Computed values

Within optB88-vdW, PdPtGe (P63mc) is found to have an enthalpy of formation of -0.35 eV/atom.

Within DFT-HSE06, In5Al3As8 (Cm) (remark: without LO-TO splitting) is found to have a highest-frequency Γ mode without LO–TO splitting of 357 cm-1.

rhombohedral ordered Cd₀.₆Hg₀.₄S (R3m, rhombohedral) was studied in Stillinger-Weber (force field), where its lowest optical-branch frequency at the BZ center (negative for an imaginary mode) equals 40.62 cm-1.

hexagonal In₂GaAlO₆ (P-6m2, hexagonal) ((0001) in-plane biaxial strain of +2.4%) was studied in DFT-r2SCAN, where its lattice parameter a equals 3.372 Å, its cell length c equals 11.71 Å, its density equals 6.084 g/cm3, its nearest-neighbor distance averaged over all atoms equals 1.968 Å, its minimum first-shell coordination distance d_min of In equals 2.202 Å and its maximum first-shell bond length around indium equals 2.203 Å.